Simulation summary

K2ZrI2Br4 (C2/m) was studied in r²SCAN+rVV10 shifted to the HSE06 gap, where its refractive index at long wavelengths equals 1.98, its electronic permittivity equals 3.93, its refractive index at 589 nm equals 2.09, its birefringence at long wavelengths equals 0.085, its birefringence at 589 nm equals 0.129 and its Abbe number equals 11.
Experiment gives Bi2S3 (orthorhombic, Pnma) an electronic permittivity of 10.9. Bi2S3 (bismuth sulfide) (C2/m) was studied in r²SCAN shifted to the HSE06 gap + SOC, where its refractive index at long wavelengths equals 3.51, its electronic permittivity equals 12.3, its refractive index at 589 nm equals 4.25, its birefringence at long wavelengths equals 0.366, its birefringence at 589 nm equals 0.845 and its onset of direct absorption at 1 per μm equals 1.35 eV.